Simulation summary

Within r2SCAN+U, orthopyroxene-type cobalt(II) metasilicate is found to have a mean Co Bader volume of 9.5 Å3, a mean Si Bader volume of 2.8 Å3 and a mean O Bader volume of 13.6 Å3.

Within r2SCAN, MgCu4 (I4/m) is found to have a volume of 13 A^3/atom.

Within r2SCAN, As1 Cu1 Pd1 S2 (Cmc2$_1$, #36) is found to have a minimum copper–sulfur bond distance d$_{min}$ of 2.22 Å, a minimum arsenic–sulfur bond distance d$_{min}$ of 2.26 Å and a minimum palladium–sulfur bond distance d$_{min}$ of 2.43 Å.

AlTeS3 (P21/c) was studied in r2SCAN+rVV10, where its m$_e$* equals 0.25 m0.

Within r2SCAN+rVV10, CuHgPaTe3 (P21/m) is found to have an EFG tensor eigenvalue V$_{zz}$ for Cu of 2.02 ×10²¹ V/m², a Cu quadrupolar asymmetry parameter η$_Q$ of 0.43, a Cu quadrupolar coupling magnitude of 10.7 MHz and a position of the highest-frequency peak in the copper NQR spectrum of 5.53 MHz.

MoO$_3$ (molybdic anhydride) (P6$_3$, #173) was studied in r2SCAN, where its mean Mo Bader volume equals 9.0 Å3 and its mean O Bader volume equals 13.3 Å3.

Within r2SCAN, CaAg2GaF8 (P2/m) is found to have a hole effective mass at 5° from [101] of 14 m0 and a hole mass along the b-axis of 26 m0.

Within r2SCAN shifted to the HSE06 gap, Au1 Ca2 Cl1 O2 (R-3m, #166) is found to have a real part of the refractive index at 589 nm with the electric field perpendicular to c of 2.08 and a refractive index along the c axis at 589 nm of 2.02.

Within r2SCAN+rVV10, C$_{11}$H$_8$O$_3$ (P-1, #2) is found to have a conduction-band effective mass at 10° from [011] of 2.5 m0, an effective mass of electrons (26° from the normal to the a–c plane) of 3.4 m0 and an electron effective mass at 4° from the a axis of 13 m0.

Cu2 Pd3 Sc2 (C2/m, #12) was studied in r2SCAN, where its avg. Bader charge (Sc) equals 1.59 e, its avg. Bader charge (Pd) equals -0.75 e and its avg. Bader charge (Cu) equals -0.46 e.

Sr3CaN2 (C2/m) was studied in r2SCAN+rVV10, where its elastic tensor component C$_{46}$ equals -12.6 GPa.

Br6 Ca1 Na1 Sm1 (P-31c, #163) was studied in r2SCAN+rVV10 shifted to the HSE06 gap, where its static refractive index n(0) equals 1.80, its ε$_∞$ equals 3.24, its 589 nm refractive index equals 1.84, its zero-frequency electronic birefringence Δn(0) equals 0.018, its Δn(589 nm) equals 0.020 and its Abbe number equals 30.

CaLa2FeO6 (C2/m) was studied in r2SCAN+U, where its B$_0$ equals 133 GPa.

Cl6 Cr1 Sr1 Tl1 (P-31c, #163) was studied in r2SCAN+U+rVV10, where its formation energy from the elements equals -1.8 eV atom⁻¹.

Au1 Ge1 La1 (P-6m2, #187) was studied in r2SCAN, where its CIE 1976 lightness equals 70, its a* coordinate in CIELAB color space equals -4, its b* coordinate in CIELAB colour space equals 2 and its C* value in CIELAB color space equals 4.

Within HSE06, AcMg2VN4 (Pmn21) is found to have a calculated band gap E$_g$ of 3.4 eV.